[HSE06] orthorhombic sodium bifluoride [Pnnm]: net magnetic moment = 0.00 μB per atom